Task: estimate the DFT-r2SCAN result for a nearest-neighbor Sn(Ga)–H(i) pair in zincblende GaAs in F-43m (charge 0, atom: As with 3 Ga at 2.45 Å and 1 Sn at 2.83 Å, 2.8 Å from the defect).
Answer: Bader charge of As (ground state) -0.67 e and change in the Bader charge of As (from the perfect crystal) 0.00 e

Q: What does DFT-r2SCAN give for the point defect Te(As) in zincblende AlAs (charge +1, atom: As with 4 Al at 2.43 to 2.46 Å, 4.1 Å from the defect)?
A: The Bader charge of As (ground state) is -1.99 e and the change in the Bader charge of As (from the perfect crystal) is 0.00 e.